Computed values

PBEsol on HSE06 geometries gives a Co_C center in C (carbon) in Fd-3m, #227 (charge -2, spin 3/2, about Td symmetry, nucleus: C with 4 C at 1.49 to 1.56 Å, 2.56 Å from the atom with the most spin, mean of 12 alike) an isotropic ¹³C hyperfine coupling a of 0.54 MHz, an axial ¹³C hyperfine coupling b (A∥ = a + 2b) of 0.76 MHz and a net spin on the atom (in its Voronoi cell) of 0.018 electrons. HSE06 gives the (Si_C + C_Si) complex in 4H-carborundum in P63mc, #186 (4H polytype, charge +1, spin 1/2, on the hexagonal site of C and the quasi-cubic site of Si, about Cs symmetry, nucleus: C with 4 Si at 1.87 to 1.91 Å, 3.11 Å from the atom with the most spin, mean of 2 alike) an isotropic ¹³C hyperfine coupling a of 18.7 MHz, an axial ¹³C hyperfine coupling b (A∥ = a + 2b) of 12.5 MHz, a net spin on the atom (in its Voronoi cell) of 0.113 electrons, a net s spin on the atom (in its PAW sphere) of 0.005 electrons and a net p spin on the atom (in its PAW sphere) of 0.068 electrons.